Calculated properties

Crystal & System & Functional & Remark & Result \\
\hline
amorphous SiO$_2$ with 4.1 OH/nm² & reaction O-H* + Ru(tmm)(CO)3 → O-Ru(CO)3(tmm·H)* (Ru(tmm)(CO)3 = tricarbonyl(trimethylenemethane)ruthenium) at a full inhibitor layer of tris(dimethylamino)(methyl)silane (bound by SiMe(NMe2)3 + H* → SiC5H15N2* + C2H7N; 1.4 per nm²), 1.45 nm² supercell, gas pressure 10 Pa & transition-state theory on HSE06-D3(BJ)//r2SCAN+rVV10 & not checked against measurements; from a constrained structure, not a true saddle; one patch of a glass that a learned potential made; the product can fall back, so it assumes a further step that takes 1 s; the slab has a lower form; with estimated vibrations & log10 of the site-normalized net reaction rate in s⁻¹ at 150 °C, with competing channels neglected -14.2; log10 of the site-normalized net reaction rate in s⁻¹ at 250 °C, with competing channels neglected -14.2; log10 of the site-normalized net reaction rate in s⁻¹ at 350 °C, with competing channels neglected -14.2 \\
a-InGaZnO$_4$ obtained at a quenching rate of 3 K ps⁻¹ & O atom (bonded to 1 In, 1 Ga and 1 Zn; 3.59 Å from the defect) at an O vacancy (charge 0; the missing O was bonded to 3 In and 1 Zn; nearest metals Zn at 1.7 Å, In at 1.8 Å, In at 2.6 Å, In at 3.1 Å and In at 3.3 Å) & DFT-r2SCAN & such values missed their lab check; a learned potential made the glass & C_Q(¹⁷O) 5.34 MHz; quadrupolar asymmetry 0.75 \\